First-principles data

Calculations on ordered Si$_{0.25}$Ge$_{0.75}$S (C2, #5) with SevenNet-l3i5 (machine-learned potential) (remark: doubtful: it includes the strain energy of another functional's geometry) yield an enthalpy of mixing ΔH$_{mix}$ from the Imma end members SiS and GeS of 4.209 meV/atom.